Zr3Fe2Au (P4/mmm, tetragonal), (101) surface plane, 11.8 Å film by r²SCAN -> calculated bandgap 0.00 eV
Ni4Zn3Ge (Fmmm, orthorhombic) by WC -> calculated bandgap 0.00 eV
YAlSi, thin (110)-oriented layer, about 7 Å thick (on the ordered crystal's own axes), with Ga for the outermost Al by r²SCAN -> workfunction 3.92 eV
AcFePb2O6 (R3, rhombohedral), substitutional Ga impurity at the Pb site (Ga_Pb) (site 2 of 2), 1 in 6 by optB88-vdW (remark: doubtful: the moment doesn't fit the electron count, so bands are partly filled on this k-mesh) -> total spin moment per cell 10.12 Bohr magnetons, largest local magnetic moment (spin contribution) 3.825 Bohr magnetons